Simulation summary

formula & case & method & remark & transition level above valence band of orthorhombic Hf0.5Zr0.5O2 (0/-2) [eV] & transition level below conduction band of orthorhombic Hf0.5Zr0.5O2 (0/-2) [eV] & transition level above valence band of amorphous Al2O3 (0/-2) [eV] & transition level below conduction band of amorphous Al2O3 (0/-2) [eV] \\
\hline
interstitial-type O defect near the interface of an orthorhombic Hf$_{0.5}$Zr$_{0.5}$O$_2$(100) layer on non-crystalline Al$_2$O$_3$ & 4.7 Å into the orthorhombic Hf0.5Zr0.5O2 from interface 2, bonded to 1 Hf + 2 Zr at charge 0, bonded to 2 Hf + 2 Zr at charge -2 & HSE06 & one site in one model; the defect moves or rebonds away from this site; its depth differs with its charge; this method missed its lab check & 2.31 & 3.26 & 2.10 & 3.34 \\